Computed values

Calculations on a 2D sheet of BiSbSe3 with GGA-PBEsol yield a CBM depth below vacuum of 4.98 eV.